DFT results

Calculations on the reaction C3H9OSi* + H* → C3H10OSi at a full inhibitor layer of hexamethyldisilazane (bound by SiMe3(NHSiMe3) + H* → SiC3H9* + SiC3H11N; 2.7 per nm²) on a-Al2O3 with a surface OH coverage of 7.2 per nm² (1.11 nm² periodic slab model) with transition-state theory on optB88-vdW//r²SCAN+rVV10 (remark: r2SCAN+rVV10 missed its lab check on layers' densities and losses; one patch of a glass that a learned potential made; the slab has a lower form) yield a log10 of the net rate per site in s⁻¹, ignoring competing reactions (150 °C) of 3.3, a log10 of the net rate per site in s⁻¹, ignoring competing reactions (250 °C) of 6.3, a log10 of the net rate per site in s⁻¹, ignoring competing reactions (350 °C) of 8.3 and a log10 of the net rate per site in s⁻¹, ignoring competing reactions (450 °C) of 9.7.
With ωB97X-D3(BJ), we obtain for gaseous RuCl2(OH)⁺ (triplet, cation of: dichloro(hydroxo)ruthenium) a Ru-Cl distance (center to ligand) of 2.101 Å, a Ru-O distance of 1.762 Å, a Cl-Ru-Cl angle of 113 degrees and a Cl-Ru-O angle of 120 degrees.
With r2SCAN meta-GGA, we obtain for magnesium oxide in Fm-3m, No. 225 (under uniaxial tension along [110], all other stress components relaxed) (remark: past the first instability in r2SCAN) a stiffness of the softest long-wavelength acoustic wave (at 17.5% tensile strain) of -1.7 GPa, a stiffness of the softest long-wavelength acoustic wave (at 20% tensile strain) of -10.6 GPa and a stiffness of the softest long-wavelength acoustic wave (at 22.5% tensile strain) of -18.1 GPa.
Calculations on a lithium–tungsten defect pair (Li_{Zn}–W_{In}) in IGZO in P2/m, No. 10 (cation-ordered cell, minimum-energy defect configuration for every charge state) with r2SCAN meta-GGA (remark: the supercell may bias an open shell's anisotropy; not checked against measurements) yield a lowest principal value of the elastic dipole (positive if it expands the crystal) (charge 0) of -6.8 eV, a middle principal value of the elastic dipole (positive if it expands the crystal) (charge 0) of -5.4 eV and a highest principal value of the elastic dipole (positive if it expands the crystal) (charge 0) of -3.7 eV.
With r²SCAN+rVV10, we obtain for hexafluorobutadiene adsorbed on α-cristobalite SiO2(101) with 4.9 Si-CH3 per nm² (coverage 0.61 per nm², reacted: C5H3F6 (with CH3 from the surface, on Si)) (remark: not checked against measurements; other products may be lower) a reactive adsorption energy from the gas (negative if exothermic) of -1.09 eV.
With r2SCAN meta-GGA, we obtain for the P atom at the [1-100]-axis symmetric tilt grain boundary on the (11-21) plane of hcp Ru (replacing ruthenium 3.2 Å from the grain-boundary plane, one solute atom for every 0.84 nm²) (remark: this method missed its lab check) a segregation energy from a substitutional site in bulk Ru (negative if bound) of -0.11 eV.
With r2SCAN meta-GGA, we obtain for a Ga atom (neighbours O at 1.90, 1.93, 1.99, 2.04, 2.07 and 2.20 Å; nearest metal Ga at 2.80 Å) in amorphous Ga2O3 (defect-free, quenched sample 4) (remark: not checked against measurements; a learned potential made the glass) an initial-state Ga 1s binding-energy shift (relative to its element's mean in the defect-free film) of -0.09 eV.
With HSE06 ΔSCF, we obtain for an In atom (bonded to 1 H at 1.70 Å, 1 O at 2.13 Å and 2 As at 2.60 to 2.61 Å; 0.8 Å into the InAs from the interface) in a stack of Al2O3 on indium-terminated (001) InAs (remark: atoms' shifts narrowly missed their lab check; one small model of the interface) a core-level In 3d binding-energy shift (relative to the mean line inside the InAs) of -0.34 eV.
With ωB97M-V//ωB97X-D3(BJ), we obtain for the gas-phase dissociative electron attachment e⁻ + CrO3 → CrO2 + O⁻ (remark: not checked against measurements; unsure, as CCSD(T) disagrees; the double hybrid and the other functionals disagree) a thermochemical threshold energy at 0 K of 2.44 eV.
Calculations on As2BaCu4 in R-3m, No. 166 (r2SCAN-relaxed structure) with r²SCAN+SOC + Boltzmann transport with a constant relaxation time (remark: the same calculation in r2SCAN missed its lab check on Hall coefficients for a constant mean free path) yield an ordinary weak-field Hall coefficient at 295 K (negative if electron-like) (field along a) of -11.4 ×10⁻¹⁰ m³/C, an ordinary weak-field Hall coefficient at 295 K (negative if electron-like) (field along c) of 3.19 ×10⁻¹⁰ m³/C and an ordinary weak-field Hall coefficient at 295 K (negative if electron-like) (averaged over directions) of -6.54 ×10⁻¹⁰ m³/C.
Calculations on the band of the bend of SiH bonded to three C (2 modes per cell) at the reacting site before the step SiH3(g) + H* → SiH4(g) (at a surface Si atom) on H-covered 4H-SiC(0001) (slab model with a cell area of 1.0 nm²) with r²SCAN+rVV10 (remark: less sure, as it couples to atoms that were held) yield a harmonic wavenumber (intensity-weighted mean) of 789 cm-1 and a harmonic wavenumber with D in place of H of 593 cm-1.
With scalar-relativistic ωB97M-V, we obtain for an isolated pair of neutral Ti and Ru atoms (lowest electronic state found, head-on collision, by centre-of-mass energy) (remark: not checked against measurements) a distance of closest approach (at 1000 eV) of 0.587 Å and a distance of closest approach (at 3000 eV) of 0.4044 Å.
With ωB97M(2)//PBE0-D3(BJ), we obtain for the gas-phase reaction WO2I2 → WOI2 + O (remark: not checked against measurements) a bond dissociation enthalpy at 298 K of 687.0 kJ/mol.
Calculations on ZrO2, o-phase, Pbca, antipolar (on a (111) polar-phase template at 0% epitaxial strain, each phase in its own minimum-energy orientation) with HSE06 on r²SCAN+rVV10 geometries (remark: not checked against measurements) yield a theoretical band gap of 5.5 eV.
Calculations on the aqueous cleavage of the Si-O bond of Si(OH)3-OPO(OH)2 (a cluster model of phosphosilicate glass) by water (helped by H3PO4) (3 further explicit waters, etchant at 1 mol/L, associative path) with LC-ωPBE-D3(BJ)/SMD//B3LYP-D4 (remark: this method missed its lab check; the change with temperature is unreliable) yield a log10 of the Eyring rate per bond in s⁻¹ (80 °C, 1 mol/L of etchant) of 5.9 and a log10 of the Eyring rate per bond in s⁻¹ (160 °C, 1 mol/L of etchant) of 5.1.
With RPBE, we obtain for a Si DB backed by three Si atoms near the Si(001)/HfO2 interface (0.7 Å into the Si from interface 2, the lower (001) face of Si against HfO2, total charge 0, reaction: Si• + H2O → Si-OH + H) (remark: one path at one site in one model; the released atom ends up bonded, not free; an end point may not be fully relaxed; the path dips below its end; not checked against measurements) a reaction energy (final less initial state) of -0.28 eV.
With LAK on r²SCAN geometries, we obtain for a Zn atom (bonded to 4 O at 1.95 to 2.02 Å) in amorphous In-Zn oxide (In:Zn = 1:3) (defect-free, quenched sample 3) (remark: such values missed their lab check; a learned potential made the glass) a quadrupole coupling C_Q of ⁶⁷Zn of -13.6 MHz.
Calculations on chromium on the germanium site (Cr_{Ge}) in zinc blende Ge0.5Si0.5 (ordered supercell, q = 0, 2 unpaired spins, defect density 1e20 cm⁻³) with PBEsol (partly with r²SCAN force constants) + T-matrix and Boltzmann transport (remark: the same calculation in r2SCAN missed its lab check; leaves out scattering by the defect's spin or reorientation; from a small supercell, whose images affect the defect strongly; the real, disordered material conducts heat much less well) yield a reduction of the lattice thermal conductivity at 300 K of 56 % and an added thermal resistivity at 300 K of 12 m K/kW.
With RPBE, we obtain for W substituting for Si at the (112)[1-10] symmetric tilt grain boundary in C11b MoSi2 (one solute atom per 0.82 nm²) (remark: not checked against measurements; the solute relaxes over 1 Å off that site) a segregation energy from a substitutional site in bulk MoSi2 (negative if bound) (most stable site) of -2.36 eV.
Calculations on OH adsorbate on a clean GaN(10-10) substrate (coverage 1.01 × 10¹⁴ cm⁻², molecular state) with r²SCAN+rVV10 yield a net Bader charge on the adsorbate of -0.66 e, a vacuum level shift on adsorption of 0.46 eV and a magnitude of the adsorbate's Hirshfeld spin moment of 0.01 μB.
With DFT (PBEsol), we obtain for palladium at a substitutional site (Pd_{Mo}) in bcc molybdenum (remark: this method missed its lab check) a relaxation volume of -0.6 Å³, a slope of the formation energy with tensile biaxial strain in the (110) plane of 12 meV/% and a slope of the formation energy with tensile strain under uniaxial stress along [100] of 5 meV/%.
Calculations on the aqueous cleavage of the Si-Si bond of SiH(OH)-SiH2 in the ring SiH(OH)(SiH2)4 (a cluster model of amorphous silicon) by HF2⁻ (3 further explicit waters, etchant at 1 mol/L, associative path) with B3LYP-D4/C-PCM (remark: this method missed its lab check) yield a Gibbs energy rise at 25 °C (between the two points that set ωB97M-V's barrier) of 72.6 kJ/mol.
Calculations on the reaction GeH2(g) → GeH2* (addition to dangling bonds; the Ge atom bridges the two sites) at the two atoms of one dimer (bare Si and bare Si) on otherwise H-covered Si(001)-2×1 (2.36 nm² cell) with r²SCAN+rVV10 yield a length of the new Ge-Si bond in the product (shorter of two) of 2.38 Å and a length of the new Ge-Si bond in the product (longer of two) of 2.38 Å.
With HSE06 on r²SCAN geometries, we obtain for an H atom (neighbours Zn at 1.74 Å (which has 4 O), Zn at 1.83 Å (4 O), Zn at 1.87 Å (4 O); nearest O at 2.28 and 2.35 Å) at interstitial H (charge 0; as H on metal; nearest metals Zn at 1.7 Å, Zn at 1.8 Å, Zn at 1.9 Å, Zn at 2.8 Å and Zn at 3.5 Å) in amorphous Ga-Zn oxide (Ga:Zn = 1:2) (remark: a learned potential made the glass; the structure isn't a minimum in HSE06; this form is never the stable one in HSE06) a net s spin on the atom (in its PAW sphere) of 0.180 electrons.
With r²SCAN-D4//ωB97X-D3(BJ), we obtain for the gas-phase dissociative ionization e⁻ + In(OiPr)2 → In(OiPr) + OiPr⁺ (rearranged) + 2 e⁻ (remark: not checked against measurements) a thermochemical threshold energy at 0 K of 7.04 eV.
With transition-state theory on r²SCAN+rVV10 (no better than guessing on published processes), we obtain for the initial uptake of bis(tert-butylimido)bis(dimethylamido)molybdenum after the inhibitor butanal (100 Pa; a full layer wherever it stays) on pristine Mo(110) compared with an amorphous Si3N4 surface carrying 4.3 NH2 and 4.3 NH groups per nm² (precursor pressure of 10 Pa) (remark: this method missed its lab check on sticking probabilities; first steps on ideal surfaces, not a film's selectivity; one patch of a glass that a learned potential made; the slab has a lower form; this approach missed its lab check on selectivity; uptake on Mo(110) may be too low) a log10 of the uptake rate on Mo(110) over that on Si3N4 (150 °C) of -62.1, a log10 of the uptake rate on Mo(110) over that on Si3N4 (250 °C) of -50.7 and a log10 of the uptake rate on Mo(110) over that on Si3N4 (350 °C) of -42.9.
Calculations on wz-AlN:Mg,Ti with 16.7% Mg and 16.7% Ti as percentages of all cation sites ((0001)-oriented film at -2% biaxial strain, single Al32Mg8Ti8N48 special quasirandom structure) with r²SCAN+rVV10 yield a mean Born effective charge of Al (perpendicular to c) of 2.63 e, a mean Born effective charge of Al (along c) of 2.76 e, a mean Born effective charge of Mg (perpendicular to c) of 1.87 e, a mean Born effective charge of Mg (along c) of 2.04 e, a mean Born effective charge of Ti (perpendicular to c) of 3.45 e and a mean Born effective charge of Ti (along c) of 3.63 e.
With ωB97M-V//ωB97X-D3(BJ), we obtain for the gas-phase dissociative electron attachment e⁻ + ZnMe(dmp) → ZnMe + dmp⁻ (dmp: 3-dimethylaminopropyl) (remark: not checked against measurements) a thermochemical threshold energy at 0 K of 3.31 eV.
With PBEsol + transition-state theory with r²SCAN vibrations, we obtain for a missing aluminum atom (v_{Al}) in Al3Ru2 in I4/mmm, No. 139 (remark: the same calculation in r2SCAN missed its lab check on diffusion in compounds; a lower path may exist; uses lower magnetic states in which it wasn't relaxed) a log10 of the defect's own diffusion coefficient in cm²/s at 300 °C (along c) of -19.0.
With HISS, we obtain for Ag on Ti's site in rutile TiO2 in P42/mnm (net spin 0 μB at charge +1 and 1 μB at charge 0) (remark: the same atoms are lower as another defect; depends on the cell's size; such barriers missed their lab check, and real ones can be far lower) a Marcus capture barrier (electron capture at charge +1) of 1.26 eV.
Calculations on the gas-phase reaction AlI3 + H2O → AlI2(OH) + HI with ωB97M(2)//PBE0-D3(BJ) (remark: not checked against measurements; the saddle lies below the separated products; the reactants first form a complex; the barrier from the reactants' complex may be much higher) yield an activation enthalpy at 298 K (one step, from separated reactants) of -1.6 kJ/mol.
Calculations on CN adlayer on Si-terminated NiSi2(111) (periodic surface cell of 1.15 square nanometres) with rev-vdW-DF2 (remark: the surface itself rearranges; may be far too high, as forms that rebuild the surface were set aside) yield a work function (15.6 per nm²) of 8.45 eV and a mean Bader charge per adsorbate (15.6 per nm²) of -1.42 e.